Calculated properties

crystal & space group & system & functional & remark & result \\
\hline
zinc-blende ZnS & F-43m & point defect Cl_{i}, lowest-energy state along the hop path & PBEsol & not checked against measurements & relaxation volume for q = -1, E_F at the VBM 25.9 Å^3; V_rel (q = -1, E_F = CBM) 17.1 Å^3 \\
amorphous InGaZnO4 with a low mass density of 5.24 g cm⁻³ & - & O atom (bonded to 1 In, 1 Ga and 1 Zn; 2.25 Å from the defect) at interstitial H (charge +1; as a hydroxyl; nearest metals Ga at 2.4 Å, In at 2.6 Å, Zn at 2.7 Å, Ga at 2.9 Å and Zn at 3.4 Å) & r2SCAN & such values missed their lab check; a learned potential made the glass & ¹⁷O quadrupolar coupling constant C_Q 5.21 MHz; quadrupole asymmetry parameter η 0.71 \\
non-crystalline In–Ga–Zn oxide with [In]:[Ga]:[Zn] = 2:3:1 & - & Ga atom (bonded to 5 O; 2.92 Å from the defect) at an O vacancy holding one H (charge -1; as H on metal; the missing O was bonded to 2 In, 1 Ga and 1 Zn; nearest metals In at 1.7 Å, Zn at 2.2 Å, Ga at 2.3 Å, In at 3.1 Å and Ga at 3.4 Å) & LAK on r²SCAN geometries & such values missed their lab check; a learned potential made the glass; it may ionize in a larger cell; metals trap two of the electrons, and in HSE06 such forms are almost never as stable as charge +1 & C_Q(⁷¹Ga) 11.9 MHz \\
amorphous SiOₓ with x = 1.75 (modelled as Si40O70) & - & reaction Si-Si + HCl → Si-Cl + H-Si of one molecule with one Si-Si bond, at one 2.29 Å bond picked as typical, with the attacked Si bonded to 3 O and 1 Si, and the leaving Si to 3 O and 1 Si at angles of 108°, 109° and 111° to the bond & r²SCAN+rVV10 & this method missed its lab check on reaction energies; the glass is a bond-switching model & Gibbs free energy of reaction at 25 °C with each gas at 1 bar 1.00 eV; Gibbs free energy of reaction at 400 °C with each gas at 1 bar 1.61 eV; Gibbs free energy of reaction at 900 °C with each gas at 1 bar 2.40 eV \\
homogeneous gas-phase silylation step SiF4 + Si2Cl6 → SiCl3SiF3 + SiCl3F & - & - & r²SCAN-D4//ωB97X-D3(BJ) & not checked against measurements & singlet TS enthalpy relative to isolated reactants (T = 298 K) 288.4 kJ mol⁻¹ \\
CdS & F-43m & pure shear stress on the (111) plane in the [1-10] direction & RPBE & - & shear component of the Cauchy stress at an imposed shear strain of 21% 2.20 GPa; shear component of the Cauchy stress at an imposed shear strain of 24.5% 2.44 GPa; shear component of the Cauchy stress at an imposed shear strain of 28% 2.63 GPa; shear component of the Cauchy stress at an imposed shear strain of 31.5% 2.77 GPa; shear component of the Cauchy stress at an imposed shear strain of 35% 2.87 GPa; shear component of the Cauchy stress at an imposed shear strain of 38.5% 2.85 GPa \\
wet-etch reaction in which aqueous HF2⁻ breaks the Ge-Ge bond of germanium modeled as a Ge(OH)2F-GeH3 cluster & - & plus 3 explicit H2O, etchant conc. 1 M, proceeding associatively & ωB97M-V/C-PCM//B3LYP-D4 & this method missed its lab check; the vibrations don't confirm a saddle & relative Gibbs energy of TS1 (Ge-F formation, 25 °C, separated reactants taken as zero) 22.8 kJ mol⁻¹ \\
CF3 adsorbed on Si(111), with one H on each top Si atom & - & coverage 0.87 per nm², intact & r²SCAN+rVV10 & not checked against measurements; at best metastable, as a reacted form is lower in r2SCAN+rVV10; a bond of the surface opens & adsorption energy (negative if bound) -0.37 eV \\
fluorinated monoclinic HfO2(-111), with 18.3 F per nm² & - & ligand transfer F* + In(CH3)3 → CH3* + InF(CH3)2, which hands CH3 to a top Hf atom (originally bonded to 5 F and 3 O), 1.31 nm² cell & RPBE//r²SCAN+rVV10 & not checked against measurements; the starting site has a lower form; the surface is metastable, as it has a lower form & relative energy of the most stable bound configuration found, referenced to the separated reactants 0.11 eV; reaction energy from the deepest bound state found to the separated products 1.01 eV \\
carbon dangling bond back-bonded to three silicon atoms near the interface of SiO2 on the polar basal faces of 4H-SiC (model #2) & - & 0.8 Å into the 4H-SiC from interface 2, the C face, (000-1), of 4H-SiC against SiO2, total charge 0, reaction: C• + H2 → C-H + H & RPBE & one path at one site in one model; no saddle lies above both ends; the same calculation in HSE06 missed its lab check & E_TS relative to neutral DB + H2(g) 1.32 eV \\
homogeneous gas-phase silylation step SiBr4 + Si2Cl6 → SiBr3SiCl3 + SiBrCl3 & - & - & ωB97X-D3(BJ) & - & Si-Si distance (new bond in the first product) 2.30 Å; Si-Si Mayer bond order (new bond in the first product) 0.90; Hirshfeld charge of the reaction-site Si atom in the first product 0.18 e; newly formed Si–Br bond distance in product 2 2.18 Å; Mayer bond index for the Si-Br bond formed in the second product 1.25; Hirshfeld partial charge q(Si) in the second product 0.32 e \\
GaN & - & nearest-neighbor B_{Ga}–Mn_{Ga} pair, charge +2, spin 1, about Cs symmetry, nucleus: Ga with 4 N at 1.93 to 2.01 Å, 3.18 Å from the atom with the most spin, mean of 2 alike & PBEsol on HSE06 geometries & - & nuclear quadrupole coupling constant (NQCC) of gallium-69 18.9 MHz; net unpaired spin inside the atomic Voronoi polyhedron 0.011 electrons \\
a single Mn adatom at a B step (with a triangular microfacet) of Hf(0001) & - & - & PBEsol & the same calculation in r2SCAN+rVV10 missed its lab check on barriers; functionals disagree on its spin & diffusion barrier for hops on the terrace above the step 0.062 eV; hopping activation energy along the base of the step 0.047 eV; downhill hopping barrier across the step, from the upper edge 1.012 eV; additional step-edge barrier for hopping down, taken as descent saddle energy minus terrace saddle energy 0.991 eV; E_a for step descent by exchange (initial state at the upper step edge) 0.316 eV; ESB for descent by exchange (descent transition state relative to terrace transition state) 0.294 eV \\
TiN(100) (clean surface) & - & O atom (in CH3O; bonded to C, and to Ti of the surface) of the adsorbed product of the step MeOH → OMe* + H* (MeOH dissociates at a bond to H), surface concentration Γ = 0.86 nm⁻² & r²SCAN ΔSCF on r²SCAN+rVV10 geometries & its lab check passed, but had no case like this; the program warned about the relaxation's electronic state; the product may have lower forms & O 1s core-level binding energy relative to E_F (calibrated against one experimental peak) 531.20 eV \\
TiSi2 & Cmcm & interstitial W & optB86b-vdW on r²SCAN geometries & not checked against measurements & dissolution energy of W, referenced to bulk W 4.25 eV \\
non-crystalline In–Ga–Zn oxide with [In]:[Ga]:[Zn] = 2:1:3 & - & O atom (neighbours Ga at 1.89 Å (which has 4 O), Zn at 2.07 Å (5 O), Zn at 2.09 Å (4 O), In at 2.20 Å (6 O)), defect-free, melt-quenched sample 5 & r²SCAN ΔSCF & not checked against measurements; a learned potential made the glass & O 1s core-level shift (CLS) from the mean O binding energy in the pristine film -0.13 eV \\
WF6 on Si-terminated tetragonal WSi2(112) with 6.4 preadsorbed Cl atoms per nm² & - & surface cell area 1.24 nm² & optB88-vdW//rev-vdW-DF2 & the same calculation in rev-vdW-DF2 missed its lab check on clean surfaces; the surface itself rearranges; the layer has a lower arrangement that the search missed; may include a further rebuilding of the surface & adsorption energy E_ads (negative = bound) -0.43 eV \\
zinc-blende Si0.5Ge0.5 & - & point defect Zn_{i}, an ordered alloy, charge +1, spin 1/2, about Td symmetry, nucleus: Si with 4 Ge at 2.40 Å, 7.22 Å from the atom with the most spin, mean of 4 alike & PBEsol on HSE06 geometries & another electronic state than HSE06's; not a gapped ground state in this method; the isotropic part lacks core polarization & isotropic ²⁹Si hyperfine parameter A_iso 0.12 MHz; ²⁹Si anisotropic hyperfine parameter b (with A∥ = a + 2b) 0.03 MHz \\
monoclinic ZrO2 & P21/c & Hf on Zr's site next to Nb on Zr's site, charge -1, spin 1, about C1 symmetry, nucleus: Zr with 7 O at 2.07 to 2.26 Å, 3.43 Å from the atom with the most spin & HSE06 & hardly checked against measurements for such a metal; the isotropic part is numerically unsure by about 3 MHz; the isotropic part lacks core polarization & smallest-magnitude principal value of the ⁹¹Zr hyperfine tensor -3.04 MHz; A(⁹¹Zr) principal value (middle in magnitude) -3.53 MHz; largest-magnitude principal value of the ⁹¹Zr hyperfine tensor -3.81 MHz \\
bilayer of α-In2Se3-type Ga2Te3 (fourfold side down) in AbBcA AbBcA stacking & - & site order: bottom to top, uppercase = anion & r²SCAN+rVV10 & not checked against measurements; rough, as the gap is nearly or fully closed; a layer's own planes slip at some shifts, so it may keep its form only by symmetry & E − E(AbBcA BcCaB) 100.12 meV per unit cell; vdW gap d_vdW (atomic plane to atomic plane) 4.246 Å; potential step (top vacuum minus bottom vacuum) -1232.6 mV \\
rock salt-type Al0.67Sc0.33N:Mg,Si (8.33% Mg, 8.33% Si, relative to all cations) & - & stress-free, Al24Sc16Si4Mg4N48 SQS supercell, one configuration & PBEsol & not checked against measurements & a lattice parameter 4.220 Å \\
amorphous GeS2 & - & reaction Ge-S + NH3 → Ge-NH2 + H-S of one molecule with one Ge-S bond, at one 2.15 Å bond picked for a low transition state, with the attacked Ge bonded to 3 S, and the leaving S to 2 Ge at an angle of 105° to the bond, with the molecule beside it, before it reacts & r²SCAN+rVV10 & a learned potential made the glass & internuclear distance r between the attacked germanium and the leaving sulfur 2.20 Å; distance of the molecule's nitrogen atom from the attacked germanium atom 1.99 Å; d(N_molecule–H_transferred) 1.03 Å; distance between the leaving S and the transferred H 3.03 Å \\
BAs & F-43m & As on B's site at the coherent twin boundary on (111), twinned by rotation, not reflection, net charge 0 & r²SCAN (VASP) & not checked against measurements & E_seg at the site nearest the fault plane, negative for binding 0.052 eV; segregation energy at the lowest-energy site near the fault (negative = bound) -0.261 eV; change in the fault energy per 1% of sites (of the B sites, estimated for a dilute random solution) 1.4 mJ/m² \\
(101)-oriented alpha-cristobalite SiO2 with 4.9 Q3 Si-OH surface sites per nm² & - & band of the O-H stretch of OH bonded to Hf and Si (one mode per cell) at the reacting site before the step Hf-O-H* + InMe3 → Hf-O-InMe2* + CH4 (earlier: HfCl4 binds at O-H and loses Cl as HCl, then H2O replaces the grafted group's Cl with OH, releasing HCl (three times)), cell area 1.6 nm² & r²SCAN+rVV10 & such values missed their lab check in r2SCAN+rVV10 & harmonic normal-mode frequency 3693 cm⁻¹; anharmonic wavenumber estimated from a Morse potential 3501 cm⁻¹; harmonic frequency of the deuterated isotopologue (D replacing H) 2688 cm⁻¹ \\
S-substitutional Al in freestanding ML 1T-HfS2 & - & - & HSE06 & such values missed their lab check & charge-state transition level (1+/2+) referenced to the VBM 1.46 eV; charge-state transition level (1+/2+) under the CBM 0.72 eV; ε(+2/+1) vs. vacuum -5.59 eV \\
thermal ALD of Cu on Cu(111) from Cu(dmap)2, then N2O & - & doses: 10 Pa for 2 s then 100 Pa for 10 s, with 5 s purges, dmap: 1-dimethylamino-2-propoxide & a mean-field microkinetic model on r²SCAN+rVV10//rev-vdW-DF2 (worse than guessing on published processes) & this model missed its lab check; deposition by the precursor itself is probably false at low temperatures; the precursor already loosens a ligand as it lands; the model has no sink for the precursor's carbon, so any that stays limits growth; saturation is unsure, as dense layers rebuild the surface; unlimited, CVD-like growth from an endless supply of gas & net areal density of Cu atoms added per cycle at 200 °C 5200 atoms/nm² \\
InP & - & nearest-neighbor Be_{In}–Si_{In} pair, charge-state-specific ground-state geometry & DD-r²SCAN & - & lowest eigenvalue of the elastic dipole tensor in charge state 0 (positive for lattice expansion) -18.3 eV; second-largest principal component of the elastic dipole tensor for charge state 0 (positive if the defect expands the lattice) -18.2 eV; highest principal component of the elastic dipole tensor, P_max (charge state 0, positive for expansion of the host) -17.6 eV \\
oxygen vacancy near the a-HfO2/a-SiO2 interface (model 2) & - & 1.0 Å into the amorphous HfO2 from interface 1, total charge 0, reaction: the O vacancy + H2 → 2 H on its cations & RPBE + transition-state theory with a kT/h prefactor & one path at one site in one model; the H2 is bound to the site; not checked against measurements & log10(k_reverse [s⁻¹]) at 125 °C, incl. ZPE -2.2; log10(k_reverse [s⁻¹]) at 400 °C, incl. ZPE 4.2 \\
the gas-phase protolysis WOFI3 + HI → WOI4 + HF & - & - & ωB97M-V//ωB97X-D3(BJ) & - & Eckart-barrier tunneling enhancement factor at the highest saddle point at 100 °C 1.4; Eckart-barrier tunneling enhancement factor at the highest saddle point at 200 °C 1.2; Eckart-barrier tunneling enhancement factor at the highest saddle point at 300 °C 1.2; Eckart-barrier tunneling enhancement factor at the highest saddle point at 400 °C 1.1 \\
Mo((CH3)3CN)2(N(CH3)2)2 adsorbed on Mo(321) precovered with 9.0 NH per nm² & - & 1.67 nm² cell & optB88-vdW//rev-vdW-DF2 & the same calculation in rev-vdW-DF2 missed its lab check on clean surfaces; the layer rearranges into a higher form than its reference, and a lower one may exist; it may split as it lands; an adsorbed state may be short-lived; the search may have missed a lower arrangement of the layer & adsorption energy penalty vs. the clean surface (positive = weaker binding) 2.29 eV \\
clean h-La2O3(0001) surface & - & ordered monolayer of the carboxylic acid C9H18O2 (R-COOH → RCOO* + H*, R = octyl, H* on a surface anion), 2-molecule cell, 3.74 molecules/nm² & rev-vdW-DF2 & this kind of calculation missed its lab check; such changes were mostly too negative; includes a rearrangement of the surface & work function change upon coating (vacuum level shift, no band bending) -0.96 eV \\
normal Hf-O bond at the orthorhombic Hf0.5Zr0.5O2(100)/amorphous SiO2 interface & - & 0.2 Å into the orthorhombic Hf0.5Zr0.5O2 from interface 1, total charge 0, reaction: among the atoms of Hf-O + HF, a step that breaks Zr-O, Hf-O, Hf-O, Hf-O, Si-O and F-H and forms Zr-O, Hf-O, Hf-O, Si-F and O-H & HSE06 & one path at one site in one model; a more direct path may be much lower; an end point may not be fully relaxed; not checked against measurements & energy of the transition state with respect to the neutral site plus free HF 1.22 eV \\